Simulation summary

Q: What does HSE06 at r²SCAN's lattice give for C on O's site next to N on O's site in monoclinic ZrO2 (P21/c) (charge +2, at a 3-fold site of O, C1 symmetry)?
A: The bond length r(C–N) in the defect centre is 1.226 Å.

Q: What does r²SCAN+rVV10 give for a C atom (in a molecule with no bond to the surface; bonded to N and 3 C; one of 2 alike) of intact adsorbed SiH2(NHtBu)2 on hydroxylated α-Al2O3(0001) termination with 15.3 μ-OH/nm² (coverage 0.73 per nm²)?
A: The internuclear distance of the carbon-nitrogen bond is 1.49 Å, the C–C bond length is 1.53 Å and the perpendicular height above the outermost heavy atom of the adsorbate-free substrate is 3.7 Å.